orthorhombic ordered In1.5Ga0.5NAs in No. 38, neutral arsenic vacancy (VAs), 32-atom cell, from the pure elements by PBEsol → defect formation enthalpy ΔH_f 0.1 eV
orthorhombic Rh2MgSi in No. 63, neutral magnesium vacancy (VMg), 24-atom cell, from the pure elements by PBEsol → defect formation enthalpy ΔH_f 2.8 eV